First-principles data

| Formula | Space group | Case | Method | Remark | Result |
|---|---|---|---|---|---|
| rock-salt TiC | Fm-3m, cubic | - | optB86b-vdW | - | electronic density of states near the Fermi level (within about 0.4 eV) 0.163 states/eV per atom |
| trigonal Nb5MoC3N3 | P3m1, trigonal | V_N^0 center (site 1 of 3), supercell of 48 atoms | r²SCAN | - | electronic density of states near the Fermi level (within about 0.4 eV) 0.371 states/eV per atom |
| orthorhombic NbMoS2Se2 | Pmm2, orthorhombic | V_S^0 center (next to 2 Mo and 1 Nb), supercell of 24 atoms | r²SCAN+D3(BJ) | - | electronic density of states near the Fermi level (within about 0.4 eV) 0.446 states/eV per atom |
| YSc6Se7S | Pmm2 | far pair | PBEsol | - | electronic density of states near the Fermi level (within about 0.4 eV) 0.434 states/eV per atom; energy of the pair relative to the two isolated defects 0.228 eV |
| ScZr5Ru4 | P4/mmm | Na substituting for Zr (site 3 of 3), 1 in 20 | OFR2 | - | electronic density of states near the Fermi level (within about 0.4 eV) 0.739 states/eV per atom |
| tetragonal Ti5ZnSb2 | I4/mcm, tetragonal | - | PBEsol | - | electronic density of states near the Fermi level (within about 0.4 eV) 1.018 states/eV per atom |
| trigonal Ru9Ir7 | P3m1, trigonal | Ag_Ru center (site 1 of 9), 11.1% Ag-doped | r²SCAN+SOC | - | electronic density of states near the Fermi level (within about 0.4 eV) 0.913 states/eV per atom |
| rhombohedral Ta4MoSSe9 | R3m, rhombohedral | S_Se^0 center (site 1 of 9), supercell of 45 atoms | HSE06+D3(BJ) | - | electronic density of states near the Fermi level (within about 0.4 eV) 0.443 states/eV per atom |
| V12Al3Sn | Pmmm | neutral V vacancy (site 1 of 5), 32-atom cell | HSE06 | - | electronic density of states near the Fermi level (within about 0.4 eV) 0.805 states/eV per atom |
| Mn5Si3-type Y5Si3 | - | - | LDA | - | electronic density of states near the Fermi level (within about 0.4 eV) 0.679 states/eV per atom |
| monoclinic ordered Ba0.5Sr1.5Cu | C2/m, monoclinic | Au_Cu center (site 2 of 2), substitution level 1/12 | r²SCAN | - | electronic density of states near the Fermi level (within about 0.4 eV) 0.854 states/eV per atom |
| trigonal Sr3ScTi2O9 | P-3m1, trigonal | - | r²SCAN | - | electronic density of states near the Fermi level (within about 0.4 eV) 0.414 states/eV per atom |
| alpha-Sn | - | - | SCAN | - | electronic density of states near the Fermi level (within about 0.4 eV) 0.095 states/eV per atom |
| Hf4SeS | P-6m2 | Ti substituting for Hf (3-fold site), 1 in 16 | HSE06 | - | electronic density of states near the Fermi level (within about 0.4 eV) 0.381 states/eV per atom |
| hexagonal Ba3ZrRu2O9 | P6_3/mmc, hexagonal | Mo_Ru center, substitution level 1/4 | PBEsol+U | - | electronic density of states near the Fermi level (within about 0.4 eV) 0.357 states/eV per atom |
| trigonal NpH3 | P-3m1, trigonal | - | LDA | - | electronic density of states near the Fermi level (within about 0.4 eV) 1.278 states/eV per atom; highest spin magnetic moment among all atomic sites 2.724 μ_B |
| tetragonal TiIrRhIn | I-4m2, tetragonal | Sc_Ti center, substitution level 1/8 | PBEsol | - | electronic density of states near the Fermi level (within about 0.4 eV) 0.319 states/eV per atom |
| hexagonal Y4SnC2Bi | P-6m2, hexagonal | V_C^0 center, supercell of 32 atoms | r²SCAN | - | electronic density of states near the Fermi level (within about 0.4 eV) 0.381 states/eV per atom |
| rhombohedral Ti3Pd2Al2 | R-3m, rhombohedral | Al_Ti^0 center (next to 6 Al, 4 Pd and 4 Ti), supercell of 28 atoms | r²SCAN | - | electronic density of states near the Fermi level (within about 0.4 eV) 0.536 states/eV per atom; spin polarization P close to the Fermi level 18.44 %; net magnetic moment of the simulation cell (spin only) 12.87 μ_B; highest spin magnetic moment among all atomic sites 1.258 μ_B |
| tetragonal Au2AgIn2Sn | P-4m2, tetragonal | Sn_Ag^0 center, supercell of 24 atoms | TM | doubtful | electronic density of states near the Fermi level (within about 0.4 eV) 0.331 states/eV per atom |
| Y5Bi4Se | I4/m | - | r²SCAN+SOC | - | electronic density of states near the Fermi level (within about 0.4 eV) 0.268 states/eV per atom |
| tetragonal Sr2MgCu3As4 | P-4m2, tetragonal | P_As center (site 2 of 3), substitution level 1/16 | r²SCAN | - | electronic density of states near the Fermi level (within about 0.4 eV) 0.156 states/eV per atom |
| orthorhombic TiNbW2N4 | Amm2, orthorhombic | V_W^0 center (site 2 of 2), supercell of 24 atoms | r²SCAN+SOC | - | electronic density of states near the Fermi level (within about 0.4 eV) 0.215 states/eV per atom |
| monoclinic In6Se3S2 | C2/m, monoclinic | V_Se^0 center (6-fold site), supercell of 33 atoms | PBEsol | - | electronic density of states near the Fermi level (within about 0.4 eV) 0.368 states/eV per atom |